Crystal; Space group; System; Functional; Remark; Cell volume per atom [Å³/atom]
orthorhombic InGa2AlSb4; Amm2; -; r2SCAN-L; -; 30.7
tetragonal MgMnNi4Au2N2; I4/mmm; under biaxial strain of -1% in the (100) plane; r2SCAN+rVV10; not the ground state; 11.5
trigonal MgHg5Se4Te2; P3m1; -; PBEsol; -; 30.3
tetragonal Zr4AgGa; I422; -; MS-PBEl; -; 20.7
orthorhombic Zr2TiSi6; C222; -; PET-OMat-S (machine-learned potential); -; 16.0
tetragonal HfTiNi2Ge4; P4mm; -; HSE06; -; 15.1
BaZnCdO3; Imm2; -; PBEsol; -; 14.5
monoclinic ordered CdBr1.5Cl1.5; C2; -; PBEsol; -; 35.3